DFT results

(010) Ag<sub>3</sub>AuS<sub>2</sub> surface in Ibam, no. 72, film 12.7 angstroms in thickness
functional: PET-OMAD-S (machine-learned potential)
surface energy: 0.23 J/m²